Computed values

At the DD-RSH-CAM level, a Sn-on-Al substitution (Sn(Al)) in normal spinel magnesium aluminum oxide shows a distance from the Sn atom to its nearest neighbour, O (charge +1) of 2.02 Å, a displacement of the Sn atom from the lattice site (charge +1) of 0.00 Å, a distance from the Sn atom to its nearest neighbour, O (charge -1) of 2.17 Å, a displacement of the Sn atom from the lattice site (charge -1) of 0.24 Å, a distance from the Sn atom to its nearest neighbour, O (charge -3) of 2.31 Å and a displacement of the Sn atom from the lattice site (charge -3) of 0.03 Å.

At the DD-RSH-CAM level, Sn on Hf's site in monoclinic HfO2 in P21/c shows a distance from the Sn atom to its nearest neighbour, O (charge 0) of 2.02 Å, a displacement of the Sn atom from the lattice site (charge 0) of 0.05 Å, a distance from the Sn atom to its nearest neighbour, O (charge -2) of 2.10 Å and a displacement of the Sn atom from the lattice site (charge -2) of 0.16 Å.